First-principles data

PBEsol ΔSCF on r2SCAN+rVV10 geometries gives a surface Hf atom (bonded to 6 O, and to Cl of the adsorbate; 3.3 Å below the adsorbate-free surface's top heavy atom) beside intact adsorbed AlCl3 on amorphous HfO2 surface with OH at an areal density of 6.7 nm⁻² (θ = 0.84 nm⁻²) (remark: its lab check passed, but had no case like this; one small patch, and a learned potential made the glass; a bond of the surface opens; less sure for a transition metal in a compound) a Hf 4f7/2 binding energy shift relative to the substrate peak of 0.31 eV.